{"compound": "PdNb2Te4Se2", "space_group": "Cm", "method": "r2SCAN", "remark": "doubtful: it includes the strain energy of another functional's geometry", "E_form [eV atom⁻¹]": -0.59}
{"compound": "RhInBi", "space_group": "F-43m", "method": "LDA", "remark": "doubtful: it includes the strain energy of another functional's geometry", "E_form [eV atom⁻¹]": -0.22}
{"compound": "β-Mn-type Mo3Al2C", "method": "WC", "remark": "doubtful: it includes the strain energy of another functional's geometry", "E_form [eV atom⁻¹]": -0.21}
{"compound": "Lu2Cu2O5", "space_group": "C2/m", "method": "r2SCAN", "E_form [eV atom⁻¹]": -2.40}
{"compound": "BC2V6", "space_group": "R-3", "method": "r2SCAN", "E_form [eV atom⁻¹]": -0.47}
{"compound": "YRu2CP", "space_group": "Cmcm", "method": "r2SCAN+SOC", "E_form [eV atom⁻¹]": -0.81}
{"compound": "VPtGa", "space_group": "I4mm", "method": "LDA", "remark": "doubtful: it includes the strain energy of another functional's geometry", "E_form [eV atom⁻¹]": -0.46}
{"compound": "Sc2BiSbTe6", "space_group": "Cm", "system": "sheet, number of layers: 1", "method": "r2SCAN+D3(BJ)", "E_form [eV atom⁻¹]": -0.75}
{"compound": "strontium zinc tantalate (Sr3ZnTa2O9)", "space_group": "P-3m1", "method": "PBEsol", "E_form [eV atom⁻¹]": -2.90}
{"compound": "Sc5GaTe4", "space_group": "I4/m", "method": "r2SCAN+SOC", "remark": "doubtful: it includes the strain energy of another functional's geometry", "E_form [eV atom⁻¹]": -1.21}
{"compound": "SrRh2", "space_group": "P6_3/mmc", "method": "MACE-MPA-0 (machine-learned potential)", "E_form [eV atom⁻¹]": -0.24}
{"compound": "NaLi3O4", "space_group": "Cm", "method": "PBEsol+D3", "E_form [eV atom⁻¹]": -1.33}